Calculated properties

freestanding (011)-oriented HfO2 thin film 12 cation layers thick, cut from the ferroelectric orthorhombic Pca2_1 phase, P ∥ c, F⁻(ads) on the P+ face and substitutional F_O on the P− face, 1 of each per 37 Å² cell; r²SCAN+rVV10 (remark: not checked against measurements; the k-mesh can miss a band edge); ionisation energy (polarization's positive face) 8.21 eV; ionisation energy (polarization's negative face) 5.95 eV; electron affinity (polarization's positive face) 4.15 eV; electron affinity (polarization's negative face) 1.88 eV; computed band gap (counting any surface states) 4.1 eV
substrate-free Hf0.5Zr0.5O2 film 4 cation layers thick, cut parallel to the (100) plane of the monoclinic P21/c crystal, clean surfaces, Hf and Zr occupying alternate lattice planes; one-shot HSE06 on r²SCAN+rVV10 orbitals and geometries (remark: not checked against measurements; the k-mesh can miss a band edge); ionisation energy (mean of both faces) 8.28 eV; electron affinity (mean of both faces) 3.08 eV; computed band gap (counting any surface states) 5.2 eV
freestanding (111)-oriented ZrO2 thin film 6 cation layers thick, cut from the ferroelectric orthorhombic Pca2_1 phase, polar along c, both faces bare; one-shot HSE06 on r²SCAN+rVV10 orbitals and geometries (remark: not checked against measurements; the k-mesh can miss a band edge); ionisation energy (polarization's positive face) 6.08 eV; ionisation energy (polarization's negative face) 7.91 eV; electron affinity (polarization's positive face) 2.37 eV; electron affinity (polarization's negative face) 4.20 eV; computed band gap (counting any surface states) 3.7 eV